sX-LDA gives the InAlPAs (010) surface [Cm] (film thickness 4.1 Å) a calculated minimum direct band gap of 2.454 eV.
LDA gives the AlBAs$_{2}$ (100) surface [P$\bar{4}$m2] (film thickness 9.1 Å) a VBM depth below vacuum of 4.8 eV.
r²SCAN gives a neutral S vacancy (Vac$_\text{S}$) (site 6 of 7) in Mo$_{2}$V$_{2}$S$_{7}$Te [P3m1] (simulation box of 36 atoms) a near-Fermi-level density of states (DOS, window half-width ≈ 0.4 eV) of 0.274 states/eV per atom, a spin polarization near the Fermi level of -11.30 %, a total magnetization of the cell of 4.362 μ_B and a highest spin moment of any atom of 0.902 μ_B.
HSE06 gives the Pb$_{3}$S$_{2}$Se (100) surface [Immm] (film thickness 4.2 Å) a VBM depth below vacuum of 5.2 eV.
optB88-vdW predicts that a La substitutional on Y (La$_\text{Y}$) in YZnNiGe$_{2}$ [I$\bar{4}$m2] (on 1 of 5 sublattice sites) has a near-Fermi-level density of states (DOS, window half-width ≈ 0.4 eV) of 0.269 states/eV per atom.
PBEsol predicts that LiFeSn$_{2}$O$_{6}$ [C2/c] (remark: not the ground state) has a calculated widest gap in the density of states around E$_{F}$ of 0.603 eV and a calculated E$_{LUMO}$ − E$_{HOMO}$ of 0.603 eV.
PBEsol gives VMn$_{2}$As [Fm$\bar{3}$m] a formation energy from the elements of -0.3 eV per atom.
BEEF-vdW predicts that the neutral La self-interstitial (La$_\text{i}$) in La$_{2}$Pt$_{3}$Zn$_{2}$ [P2$_{1}$/m] (28-atom simulation cell, with respect to the elemental phases) (remark: doubtful: it includes the strain energy of another functional's geometry) has a defect formation energy of 4.1 eV.
r²SCAN predicts that MgZnGeSiAs$_{4}$ [I$\bar{4}$] has a second-order elastic constant C$_{44}$ of 49.22 GPa, a maximum phonon frequency at Γ (simulation cell) of 378.7 1/cm, an excess enthalpy over a mechanical mixture of I$\bar{4}$ Zn$_{2}$GeSiAs$_{4}$ and I$\bar{4}$ Mg$_{2}$GeSiAs$_{4}$ of 14.92 meV/atom, a Voigt-Reuss-Hill Poisson ratio ν$_{VRH}$ of 0.270, a longitudinal wave velocity of the polycrystalline aggregate of 5.145 km/s and a polycrystalline transverse sound velocity of 2.886 km/s.
r²SCAN gives neutral interstitial F (F$_\text{i}$) in In$_{3}$Ga$_{2}$As$_{4}$Sb [Cm] (30-atom simulation cell, with respect to the elemental phases) a defect formation energy of -1.5 eV.
r²SCAN predicts that neutral Co on the Ni site (Co$_\text{Ni}$) (site 3 of 3) in CoNi$_{7}$ [P$\bar{6}$m2] (simulation box of 24 atoms) has a near-Fermi-level density of states (DOS, window half-width ≈ 0.4 eV) of 1.274 states/eV per atom, a spin polarization near the Fermi level of -78.31 %, a total magnetization of the cell of 22.28 μ_B and a highest spin moment of any atom of 2.053 μ_B.
HSE06 gives the (110) surface of TiRuRhZn [F-43m] (6.4 Å film) (remark: doubtful: it includes the strain energy of another functional's geometry) a γ$_{surf}$ of 2.2 J m⁻².